A neutral Zn vacancy in La5Pd5Zn2 (C2/m) (36-atom cell, from the pure elements) was studied in hybrid DFT (HSE06) (remark: doubtful: it includes the strain energy of another functional's geometry), where its formation energy E_f equals 0.75 eV.
A neutral v(P) center (6-fold site) in CaRu6P4 (P-6m2, No. 187) (33-atom cell, from the pure elements) was studied in r2SCAN-L (remark: doubtful: it includes the strain energy of another functional's geometry), where its formation energy E_f equals 4.22 eV.
A neutral v(Sn) center in AgSnBi (R-3m, No. 166) (24-atom cell, from the pure elements) was studied in hybrid DFT (HSE06) (remark: doubtful: it includes the strain energy of another functional's geometry), where its formation energy E_f equals 1.41 eV.
Within hybrid DFT (HSE06), a neutral Mg(i) center in RbMgH2F (P4/mmm, No. 123) (40-atom cell, from the pure elements) (remark: doubtful: it includes the strain energy of another functional's geometry) is found to have a formation energy E_f of 5.27 eV.
Within DFT (PBEsol), a neutral v(La) center in LaHfNbN3 (P21/m, No. 11) (24-atom cell, from the pure elements) is found to have a formation energy E_f of 4.34 eV.
Within hybrid DFT (HSE06), a neutral N vacancy (site 4 of 5) in In5GaN5Sb (P3m1) (36-atom cell, from the pure elements) (remark: doubtful: it includes the strain energy of another functional's geometry) is found to have a formation energy E_f of 1.86 eV.
Within DFT (PBEsol), a neutral Ti-on-Sb antisite in Zr3Ti3GaSb2 (P-62m) (27-atom cell, from the pure elements) is found to have a formation energy E_f of 3.67 eV.
A neutral H interstitial in Ba2Pt6SnGe (C2/m) (30-atom cell, from the pure elements) was studied in mBEEF (remark: doubtful: it includes the strain energy of another functional's geometry), where its formation energy E_f equals 0.16 eV.
A neutral Cu(In) center in NbCuIn2 (P4/mmm, No. 123) (32-atom cell, from the pure elements) was studied in hybrid DFT (HSE06) (remark: doubtful: it includes the strain energy of another functional's geometry), where its formation energy E_f equals 0.32 eV.
Within OFR2, a neutral v(Sc) center in LaY2ScIn4 (R-3m, No. 166) (32-atom cell, from the pure elements) (remark: doubtful: it includes the strain energy of another functional's geometry) is found to have a formation energy E_f of 1.24 eV.
A neutral v(Ti) center (next to 5 C and 1 N) in Ti2NbC2N (I4mm, No. 107) (30-atom cell, from the pure elements) was studied in PET-OMat-S (machine-learned potential), where its formation energy E_f equals 5.66 eV.
A neutral v(Ir) center in YTiIr2Al (I-4m2, No. 119) (25-atom cell, from the pure elements) was studied in DFT (r2SCAN), where its formation energy E_f equals 3.16 eV.
Within r2SCAN+D3(BJ)-ATM, a neutral At(i) center in Tl3OAt (P63/mmc, No. 194) (30-atom cell, from the pure elements) (remark: doubtful: it includes the strain energy of another functional's geometry) is found to have a formation energy E_f of 1.56 eV.
Within hybrid DFT (HSE06), a neutral v(Ag) center (16-fold site) in SrAg5 (F-43m, No. 216) (24-atom cell, Ag-rich) (remark: doubtful: it includes the strain energy of another functional's geometry) is found to have a formation energy E_f of 0.64 eV.
Neutral antisite vanadium on the bromine sublattice (next to 3 V) in a sheet of V2CdBr6 (27-atom cell, from the pure elements) was studied in DFT (PBEsol) (remark: not the ground state; doubtful), where its formation energy E_f equals 5.00 eV.
Within PET-OMAD-S (machine-learned potential), a neutral Si vacancy (site 4 of 5) in Pt7PdGe3Si5 (Pm) (32-atom cell, from the pure elements) is found to have a formation energy E_f of 1.61 eV.